crystal, space group, system, theory, result
Ga4NP3, Pmm2, "Si_P (site 1 of 2), 1/12 substitution", BEEF-vdW, computed E_gap (HOMO-LUMO) 0.000 eV
niobium ditelluride, -, "In_Nb in a sheet, 1/12 substitution", HSE06, work function φ 5.26 eV